| compound | case | functional | remark | chemical shift ΔE_b of the C 1s core level relative to C with 3 H and one Ga as bonded neighbours in an isolated Ga(CH3)3 molecule [eV] |
|---|---|---|---|---|
| α-cristobalite SiO2(101) at a surface chlorine coverage of 4.9 nm⁻² | C atom (in C2H6Ga; bonded to 3 H and Ga; one of 2 alike) of reacted GaMe3 (split into C2H6ClGa (with Cl from the slab, with no bond to the surface) and CH3 (on Si)), surface concentration Γ = 0.61 nm⁻² | PBEsol ΔSCF on r2SCAN+rVV10 geometries | not checked against measurements; other products may be lower | -0.11 |